Computed values

hydroxylated α-cristobalite SiO2(101) (single silanols, 4.9 OH/nm²), C atom (in C10H25HfN2O; bonded to 2 H, N and C; one of 2 alike) of the adsorbed product of the step O-Hf(NEtMe)3* + tBuOH → O-Hf(NEtMe)2(OtBu)* + HNEtMe (earlier: Hf(NEtMe)4 binds at O-H and loses NEtMe as HNEtMe), surface coverage 0.61 nm⁻² / HSE06 ΔSCF on r²SCAN+rVV10 geometries (remark: its lab check passed, but had no case like this; the product may have lower forms) / C 1s BE (vs. E_vac of the adsorbate-free surface, one-point calibration to experiment) 290.61 eV
B at the Σ13 (31-40)[0001] symmetric tilt grain boundary in hcp Ru, one solute atom per 0.83 nm² / r2SCAN meta-GGA (remark: this method missed its lab check) / segregation energy at the most stable site, relative to an interstitial site in bulk Ru (negative = favorable segregation) -1.81 eV
H-terminated Si(001)-(2×1) under −1.5% biaxial strain, reaction BH3(g) + H* → BH2* + H2(g) (exchange with a surface group; the two bonds swap partners) at a surface Si atom, surface cell area 2.29 nm² / ωB97M-V//r²SCAN+rVV10 (remark: not checked against measurements; a higher saddle may lie on the way; no saddle was found) / activation barrier relative to the adsorbed state 0.81 eV
tetragonal Al3Zr (I4/mmm), Zr lattice sites left vacant at random, D0_23 structure, 2.9 defects per 100 lattice sites, i.e. 12% of the Zr sublattice / DFT (PBEsol) / density ρ 3.97 g/cm^3 / (V − V_perfect)/V_perfect at equal number of lattice sites (uncertainty ≥ 0.5 pp) -1.0 %
MoH adsorbed on the Mo(321) surface / rev-vdW-DF2 (remark: this method missed its lab check) / ΔE_form with Mo(s) and H2(g) as reference states -0.16 eV
amorphous-phase InGaZnO4, O atom (neighbours Ga at 1.88 Å (which has 4 O), Zn at 2.06 Å (6 O), Ga at 2.15 Å (5 O), In at 2.18 Å (5 O)), defect-free, melt-quenched sample 7, broadened by 1 eV, energy scale aligned to the experimental peak of ZnO / r²SCAN with half a core hole (remark: such values missed their lab check; a learned potential made the glass) / O K-edge XAS peak position (5th of 5 peaks) 546.8 eV
substitutional Sn at the Mo site 0.6 Å below the Si-terminated Mo3Si(110) surface / rev-vdW-DF2 (remark: this method missed its lab check on pure metals) / substitutional energy of Sn at the Mo site (reference states: crystalline α-Sn and Mo) 0.82 eV / segregation energy relative to the equivalent site 4.1 Å below the surface (negative if this site is favored) -2.03 eV
(10-10) surface of AlN with one NH2 group bonded to each outermost aluminum and one hydrogen atom to each outermost nitrogen, band of the rock of CH3 bonded to C (mixed with the rock of CH3 bonded to N; the highest in wavenumber of 3 such; 3 modes per cell) at the reacting site after the step N-H* + Hf(NEtMe)4 → N-Hf(NEtMe)3* + HNEtMe, 0.9 nm² supercell / rev-vdW-DF2 (remark: the product may have lower forms) / intensity-weighted ⟨ν̃_harm⟩ 1053 cm⁻¹